Simulation summary

Formula	Space group	System	Method	Result
W6RuPt	Pm-3, cubic	-	r²SCAN	density ρ 18.64 g cm⁻³; E_compound − E_competing phases 174 meV per atom; atomization energy per atom 7.39 eV per atom; total density of states (TDOS) at E_F 0.86 per eV per atom
Cs4ZnBeSn2Te8	P42/nnm, tetragonal	-	r2SCAN+rVV10	E_f -0.8 eV per atom
Li2BaMo2O8	C2/c, monoclinic	temperature: 300	HSE06	c-axis lattice thermal conductivity at 300 K from the Boltzmann transport equation with HSE06 2.07 W m-1 K-1
Sc6ZrN7	I4/mmm	-	r²SCAN	ρ_ph(300 K) along the best-conducting direction (r2SCAN) 17.32 μΩ·cm; r2SCAN electrical resistivity anisotropy ratio (max/min) 1.80; phonon contribution to the resistivity at 77 K (Ziman formula, r2SCAN meta-GGA) 0.81 μΩ·cm; phonon-limited (1/ρ)(dρ/dT) at T = 300 K 0.510 % per K; electron transport lifetime τ_tr at 300 K (Drude model, r2SCAN) 19.3 fs; plasma energy ħω_p (r2SCAN) 3.53 eV